DFT results

When the reaction of HF with Ge(OH)₃(SnH₃) in water to give GeF(OH)₃ and SnH₄ (1 mol dm⁻³ in pure water, undissociated forms, no explicit solvent) is calculated with PBE0-D3(BJ)/SMD//B3LYP-D4 (remark: checked against only a few measurements; the continuum hydrates HF too weakly), the Δ_rG(25 °C) is -7.8 kJ/mol. When the reaction of H₂O₂ with Hf(OH)₃(NH₂) in water to give NH₃ and Hf(OH)₃(OOH) (1 mol dm⁻³ in pure water, undissociated forms, no explicit solvent) is calculated with ωB97M-V/C-PCM//B3LYP-D4 (remark: checked against only a few measurements), the Δ_rG(25 °C) is -101.3 kJ/mol. We ran DLPNO-CCSD(T)/CBS//B3LYP-D4 plus ωB97M-V/SMD solvation on the reaction of HF with Ge(OH)(GeH₃)(SiH₃)₂ in water to give GeH₄ and GeF(OH)(SiH₃)₂ (1 mol dm⁻³ in pure water, undissociated forms, no explicit solvent) (remark: checked against only a few measurements; the continuum hydrates HF too weakly) and found that its Δ_rG(25 °C) is -28.7 kJ/mol. When the aqueous reaction H2O + SiH(OH)2(GeH3) → SiH(OH)3 + GeH4 (undissociated molecules at 1 mol/L in pure water, no explicit solvent) is calculated with DLPNO-CCSD(T)/CBS//B3LYP-D4 plus ωB97M-V/SMD solvation (remark: checked against only a few measurements), the Δ_rG(25 °C) is -109.9 kJ/mol. When the reaction of H₂O with SiH(OH)₂(OSiH₃) in water to give SiH₃(OH) and SiH(OH)₃ (1 mol dm⁻³ in pure water, undissociated forms, no explicit solvent) is calculated with r²SCAN-D4/SMD//B3LYP-D4 (remark: checked against only a few measurements), the Δ_rG(25 °C) is 3.9 kJ/mol. We ran PBE0-D3(BJ)/SMD//B3LYP-D4 on the reaction of HCl with SiF₂(OH)(OSiH₃) in water to give SiH₃(OH) and SiF₂Cl(OH) (1 mol dm⁻³ in pure water, undissociated forms, no explicit solvent) (remark: checked against only a few measurements) and found that its Δ_rG(25 °C) is 21.7 kJ/mol. When the aqueous reaction Si(OCH3)3(CH2OC(O)(C(CH3)(=CH2))) + H2O → Si(OH)(OCH3)2(CH2OC(O)(C(CH3)(=CH2))) + CH3OH (undissociated molecules at 1 mol/L in pure water, no explicit solvent) is calculated with ωB97M-V/SMD//B3LYP-D4 (remark: checked against only a few measurements), the Δ_rG(25 °C) is -13.8 kJ/mol and the reaction electronic energy is -2.2 kJ/mol. We ran ωB97M-V/SMD//B3LYP-D4 on the reaction of CH₃C(O)OOH with SiHF₂(GeH₃) in water to give CH₃COOH and SiHF₂(OGeH₃) (1 mol dm⁻³ in pure water, undissociated forms, no explicit solvent) (remark: checked against only a few measurements) and found that its Δ_rG(25 °C) is -483.2 kJ/mol and its reaction electronic energy is -491.1 kJ/mol. We ran ωB97M-V/SMD//B3LYP-D4 on the reaction of HF with Ge(OH)₄ in water to give H₂O and GeF(OH)₃ (1 mol dm⁻³ in pure water, undissociated forms, no explicit solvent) (remark: checked against only a few measurements; the continuum hydrates HF too weakly) and found that its Δ_rG(25 °C) is -21.9 kJ/mol and its reaction electronic energy is -28.1 kJ/mol. We ran LC-ωPBE-D3(BJ)/SMD//B3LYP-D4 on the reaction of HCl with GeCl(OH)₂(OGeH₃) in water to give GeH₃(OH) and GeCl₂(OH)₂ (1 mol dm⁻³ in pure water, undissociated forms, no explicit solvent) (remark: checked against only a few measurements) and found that its Δ_rG(25 °C) is -22.9 kJ/mol. We ran DLPNO-CCSD(T)/CBS//B3LYP-D4 plus ωB97M-V/SMD solvation on the reaction of HCl with Hf(OH)₃(NH₂) in water to give NH₃ and HfCl(OH)₃ (1 mol dm⁻³ in pure water, undissociated forms, no explicit solvent) (remark: checked against only a few measurements) and found that its Δ_rG(25 °C) is -106.2 kJ/mol. We ran DLPNO-CCSD(T)/CBS//B3LYP-D4 plus ωB97M-V/SMD solvation on the reaction of SiHF₂(SiH₃) with H₂O in water to give SiHF₂(OH) and SiH₄ (1 mol dm⁻³ in pure water, undissociated forms, no explicit solvent) (remark: checked against only a few measurements) and found that its Δ_rG(25 °C) is -132.5 kJ/mol. When the reaction of H₂O₂ with Ge(SiH₃)₃(OSiH₃) in water to give H₂O and Ge(SiH₃)₂(OSiH₃)₂ (1 mol dm⁻³ in pure water, undissociated forms, no explicit solvent) is calculated with PBE0-D3(BJ)/SMD//B3LYP-D4 (remark: checked against only a few measurements), the Δ_rG(25 °C) is -415.9 kJ/mol. We ran ωB97M-V/SMD//B3LYP-D4 on the aqueous reaction H2O2 + GeH3(GeH3) → H2O + GeH2(OH)(GeH3) (undissociated molecules at 1 mol/L in pure water, no explicit solvent) (remark: checked against only a few measurements) and found that its Δ_rG(25 °C) is -353.4 kJ/mol and its reaction electronic energy is -370.2 kJ/mol. We ran PBE0-D3(BJ)/SMD//B3LYP-D4 on the aqueous reaction HF + H16Ge10O2 (SMILES [OH][Ge]1([OH])[GeH]2[GeH2][GeH]3[GeH2][GeH]([GeH2]2)[GeH2][GeH]1[GeH2]3) → H17FGe10O2 (SMILES [OH][Ge]([OH])([F])[GeH]1[GeH2][GeH]2[GeH2][GeH2][GeH2][GeH]([GeH2]2)[GeH2]1) (1 mol dm⁻³ in pure water, undissociated forms, no explicit solvent) (remark: checked against only a few measurements; the continuum hydrates HF too weakly) and found that its Δ_rG(25 °C) is -0.1 kJ/mol. We ran ωB97M-V/C-PCM//B3LYP-D4 on the reaction of HCl with Si(OH)₂(OSiH₃)₂ in water to give SiH₃(OH) and SiCl(OH)₂(OSiH₃) (1 mol dm⁻³ in pure water, undissociated forms, no explicit solvent) (remark: checked against only a few measurements) and found that its Δ_rG(25 °C) is 24.0 kJ/mol.